{"compound": "zircon-type ScVO4", "space_group": "I41/amd", "system": "tungsten-on-scandium substitution (W_Sc), substitution level 1/6", "method": "r2SCAN", "lattice constant c [Å]": 6.236, "change in volume per atom [%]": -0.068}
{"compound": "ordered Cd0.25Zn0.75Te", "space_group": "P1", "system": "neutral antisite cadmium on the zinc sublattice (Cd_Zn) (site 2 of 3), relative to the pure elements, supercell of 32 atoms", "method": "r2SCAN", "formation energy [eV]": 0.00}
{"compound": "Ga4Al4As7Sb", "space_group": "Cm", "system": "neutral Ga vacancy (site 2 of 4), 32-atom cell, from the pure elements", "method": "HSE06", "remark": "doubtful: it includes the strain energy of another functional's geometry", "formation energy [eV]": 3.17}
{"compound": "Au5BiS4(100)", "space_group": "P-1", "system": "4.0 Å thick", "method": "r2SCAN", "surface energy [J/m²]": 0.35}
{"compound": "Lu2Cu2SrPbSe6", "space_group": "Amm2", "method": "r2SCAN", "remark": "doubtful", "hole mass (harmonic mean over directions) [m_e]": 1.264}
{"compound": "ordered Hf0.75Zr0.25S1.75Te0.25", "space_group": "Pm", "system": "neutral hydrogen interstitial defect (H_i), relative to the pure elements, supercell of 24 atoms", "method": "HSE06+D3(BJ)", "remark": "doubtful: it includes the strain energy of another functional's geometry", "formation energy [eV]": 0.95}
{"compound": "BaS3(100)", "space_group": "Aea2", "system": "6.8 Å thick", "method": "LDA", "ionization energy [eV]": 4.69}
{"compound": "Tl2TiO3(100)", "space_group": "Pnma", "system": "12.6 Å thick", "method": "HSE06", "ionization energy [eV]": 5.57}